r2SCAN gives Sc5P4Se in I4/m, tetragonal an average partial charge on scandium by Bader partitioning of 1.70 e, an average partial charge on phosphorus by Bader partitioning of -1.78 e and an average partial charge on selenium by Bader partitioning of -1.38 e.
r2SCAN+rVV10 predicts that Hg(PF6)Br in P1 has an average partial charge on mercury by Bader partitioning of 1.02 e, an average partial charge on phosphorus by Bader partitioning of 3.99 e, an average partial charge on bromine by Bader partitioning of -0.14 e and an average partial charge on fluorine by Bader partitioning of -0.81 e.
r2SCAN gives NdPd2Ge in Pnma, orthorhombic an average partial charge on neodymium by Bader partitioning of 1.60 e, an average partial charge on palladium by Bader partitioning of -0.71 e and an average partial charge on germanium by Bader partitioning of -0.18 e.
r2SCAN predicts that Sc8As3PS3 in R-3m, rhombohedral has an average partial charge on scandium by Bader partitioning of 1.54 e, an average partial charge on arsenic by Bader partitioning of -1.85 e, an average partial charge on phosphorus by Bader partitioning of -1.90 e and an average partial charge on sulfur by Bader partitioning of -1.62 e.